First-principles data

tetragonal YCuIn<sub>3</sub> in I4mm / HSE / near-Fermi-level density of states (DOS, window half-width ≈ 0.2 eV) 0.186 states/eV per atom
HfZr2S2Se4 in P3m1, +1.5% biaxial strain in the (0001) plane / rVV10 / atomic volume 25.5 Å³/atom
rhombohedral Mg<sub>2</sub>AlB<sub>6</sub> in R-3m / RPA@r2SCAN / ΔH<sub>f</sub> -0.17 eV atom⁻¹
orthorhombic Hg<sub>3</sub>Zn<sub>2</sub>Se<sub>5</sub> in Imm2 / PET-MAD-S 1.6 (machine-learned potential) (remark: without LO-TO splitting) / ω<sub>max</sub>(Γ) 211 1/cm